HSE06-D3(BJ)//r²SCAN+rVV10 gives the etch step (*Si)2(*SiH)CH + HCl(g) → (*Si)2CH2 + *SiHCl (HCl breaking the C-Si dimer bond; C in place of the reacting Si atom) on Si(100)-(2×1), with one H on each dimer atom (1.18 nm² cell) (remark: not checked against measurements) an energy of adsorption before reaction (negative = favourable) of -0.28 eV and a reaction energy ΔEr (product relative to isolated reactants) of -1.88 eV.